Calculated properties

* zinc-blende GeSi, substitutional Au on the Si site: r2SCAN with HSE06 band edges (remark: unreliable, as a larger cell changes the relaxation energy greatly) average phonon energy ⟨ħω⟩ for hole trapping at a defect of charge -1 29 meV
* hexagonal InN, substitutional C on the N site: HSE06 (remark: an unsure finite-size correction; unreliable, as a larger cell changes the relaxation energy greatly; this method missed its lab check on levels) average phonon energy ⟨ħω⟩ for hole trapping at a defect of charge -1 45 meV
* zinc-blende AlSb, substitutional Mo on the Al site: r2SCAN+rVV10 with HSE06 band edges (remark: unreliable, as a larger cell changes the relaxation energy greatly) average phonon energy for electron capture in charge state +1 25 meV
* diamond-cubic Ge, Rh on a lattice site: DD-RSH-CAM (remark: an unsure finite-size correction; unreliable, as a larger cell changes the relaxation energy greatly; this method missed its lab check on levels) average phonon energy for electron capture in charge state 0 17 meV